| crystal | system | functional | remark | core-level Al 2p3/2 binding energy (from the vacuum level of the adsorbate-free surface, calibrated to one measured line) [eV] |
|---|---|---|---|---|
| bare, unpassivated (0001) surface of the α polymorph of Al₂O₃ | surface Al atom (bonded to 3 O, and to Cl of the adsorbate; 0.3 Å above the adsorbate-free surface's top heavy atom) beside intact adsorbed SiHCl3, surface coverage 0.73 nm⁻² | PBEsol ΔSCF on r2SCAN+rVV10 geometries | its lab check passed, but had no case like this; its calibration, in a metal, may not carry over; at best metastable, as a reacted form is lower; a bond of the surface opens | 78.40 |